## Sn4Te3Se (Cmmm)
DFT-HSE06 results
theoretical band gap: 0.00 eV

## triclinic VP₂O₇ (P-1)
DFT-HSE06 results
theoretical band gap: 2.71 eV

## orthorhombic Zr₃ZnC (Cmmm)
DFT-r2SCAN results
theoretical band gap: 0.00 eV

## RaBAsO5 (P3121)
DFT-r2SCAN results
theoretical band gap: 4.49 eV